Calculated properties

DFT (PBEsol) run on wurtzite Si₀.₅Ge₀.₅, -1.2% uniaxial strain along [11-20] finished: lowest optical phonon at the zone centre (negative if imaginary) = 69.25 cm⁻¹
GFN1-xTB (tight binding) run on HfSi5N8 in I-4 finished: lowest optical phonon at the zone centre (negative if imaginary) = 102.0 cm⁻¹
CHGNet 0.3.0 (machine-learned potential) run on K₂CoPdF₆ (potassium cobalt palladium fluoride) in P4/mmm, no. 123 finished: lowest optical phonon at the zone centre (negative if imaginary) = -137.2 cm⁻¹
PET-OMAD-S (machine-learned potential) run on AuAgIn in F-43m finished: lowest optical phonon at the zone centre (negative if imaginary) = 106.7 cm⁻¹
DFT (PBEsol) run on PtCu in P4/mmm, at 12 GPa finished: lowest optical phonon at the zone centre (negative if imaginary) = 192.7 cm⁻¹
GFN1-xTB (tight binding) run on zirconium trisulfide (ZrS₃) in P2₁/m, no. 11, -1% biaxial strain in the (001) plane (remark: doubtful: it relaxed to a cell whose proportions differ from the given one's by over 8%) finished: lowest optical phonon at the zone centre (negative if imaginary) = 78.27 cm⁻¹
DFT (PBEsol) run on Ca₃AsSb in Pm-3m, no. 221 finished: lowest optical phonon at the zone centre (negative if imaginary) = -61.76 cm⁻¹
PET-MAD-S 1.6 (machine-learned potential) run on sodium aluminium hydride (NaAlH₄) in I4₁/a, no. 88 finished: lowest optical phonon at the zone centre (negative if imaginary) = 122.2 cm⁻¹
GFN1-xTB (tight binding) run on fluorite-type cobalt disilicide in Fm-3m, no. 225, -0.8% biaxial strain in the (110) plane finished: lowest optical phonon at the zone centre (negative if imaginary) = 306.4 cm⁻¹
PET-OMat-S (machine-learned potential) run on CdSb₂ (cadmium antimonide) in Pna2₁, no. 33 finished: lowest optical phonon at the zone centre (negative if imaginary) = 27.37 cm⁻¹
DFT (LDA) run on PbMgSeTe in R3m finished: lowest optical phonon at the zone centre (negative if imaginary) = 36.13 cm⁻¹
DFT (r2SCAN) run on D019 Ti₃Ga in P6₃/mmc, no. 194 finished: lowest optical phonon at the zone centre (negative if imaginary) = 143.2 cm⁻¹